Computed values

We ran r²SCAN on a (001) slab of LaPdSi2 [Cmcm, No. 63] and found that its workfunction is 3.74 eV. We ran r²SCAN on a (101) slab of tetragonal pentavanadium trisilicide and found that its workfunction is 4.30 eV. When a (102) slab of O2RaY2 [I4/mmm, No. 139] is calculated with r2SCAN+rVV10, the workfunction is 2.69 eV. When a (110) slab of tetragonal pentamolybdenum trisilicide is calculated with r²SCAN, the workfunction is 4.78 eV. We ran r²SCAN on a (112) slab of TiNiSi-type AlPdY and found that its workfunction is 3.80 eV. When a (10-1) slab of Ga3PdSc3 [C2/m, No. 12] is calculated with r²SCAN, the workfunction is 3.00 eV. When a (105) slab of ErNi2Si2 [I4/mmm, No. 139] (no spin) is calculated with r²SCAN, the workfunction is 3.99 eV. We ran r²SCAN on a (1-22) slab of Fe4GaMn [P-1, No. 2] and found that its workfunction is 4.62 eV. We ran r²SCAN on a (100) slab of Ag4CdSr [Cmmm, No. 65] and found that its workfunction is 3.76 eV. We ran r²SCAN on a (211) slab of Ga3Ta5 [I4/mcm, No. 140] and found that its workfunction is 4.51 eV. When a (11-20) slab of Ba3O9Ru2Zr [P6_3/mmc, No. 194] is calculated with r²SCAN, the workfunction is 4.60 eV. When a (011) slab of Nb2Si4V3 [P2_1/c, No. 14] is calculated with r²SCAN, the workfunction is 4.06 eV. We ran r²SCAN on the (101) surface of TiVAl2 [P4/mmm] and found that its workfunction is 4.15 eV. When a (110) slab of Cu3Zr4 [I4/mmm, No. 139] is calculated with r²SCAN, the workfunction is 3.72 eV. We ran r²SCAN on a (001) slab of BPd5 [C2/m, No. 12] and found that its workfunction is 4.90 eV. When the (110) surface of MnCoAl2 [P4/mmm] is calculated with r²SCAN, the workfunction is 4.72 eV. When a (010) slab of Ga2LaMg5 [Immm, No. 71] is calculated with r²SCAN, the workfunction is 3.22 eV. We ran r²SCAN on the (021) surface of CeU3O8 [Cmmm] and found that its workfunction is 3.70 eV. When the (112) surface of Ta4SiB [P4/mcc] is calculated with r²SCAN, the workfunction is 3.77 eV. We ran r2SCAN+D4 on a (001) slab of Hf2NbTe2 [I4/mmm, No. 139] and found that its workfunction is 3.96 eV. We ran r2SCAN+rVV10 on a (111) slab of GaPt2Zn [P4/mmm, No. 123] and found that its workfunction is 4.99 eV. We ran r²SCAN on a (40-1) slab of Fe5Pd7 [C2/m, No. 12] and found that its workfunction is 4.56 eV. When a (011) slab of MgRu6Zr5 [Immm, No. 71] is calculated with r²SCAN, the workfunction is 3.64 eV. When a (201) slab of Si2WZr2 [P4/mbm, No. 127] is calculated with r²SCAN, the workfunction is 4.31 eV. We ran r²SCAN on a (10-12) slab of Fe3GeZr2 [P6_3/mmc, No. 194] and found that its workfunction is 3.41 eV.